Simulation summary

1. MgSb₂(BF₄)₂F₆ (space group R3): r2SCAN+rVV10 crystal density 3.72 g/cc, energy relative to competing phases 38 meV atom⁻¹, cohesive energy Ec 4.65 eV per atom